Calculated properties

r²SCAN gives tetragonal Pd₅AgGa (#123) a Vzz at the Ag nucleus of 1.23 ×10²¹ V/m², a (Vxx − Vyy)/Vzz at the Ag site of 0.00, a Vzz at the Ga nucleus of -0.33 ×10²¹ V/m², a (Vxx − Vyy)/Vzz at the Ga site of 0.00, a magnitude of CQ(Ga) of 1.35 MHz and a highest Ga NQR frequency of 0.675 MHz.

r²SCAN gives rhombohedral SrPd₂Sn (#166) a per-atom electron population of the occupied Pd(4d) states of 9.5, a centroid of the occupied Pd 4d PDOS (EF = 0) of -3.00 eV, a per-atom electron population of the occupied Sn(5s) states of 1.5, a centroid of the occupied Sn 5s PDOS (EF = 0) of -7.81 eV, a per-atom electron population of the occupied Sn(5p) states of 3.1 and a centroid of the occupied Sn 5p PDOS (EF = 0) of -2.78 eV.

HSE06 predicts that tetragonal Ba₂MnSbO₆ (#139) has a theoretical smallest valence-to-conduction band separation at the same k-point of 2.43 eV and a bandgap calculated with spin–orbit coupling (SOC) of 1.69 eV.

r²SCAN predicts that Zr5Co2Ni (I4/mcm) has a max. atomic-sphere spin moment ms of 0.30 μ_B.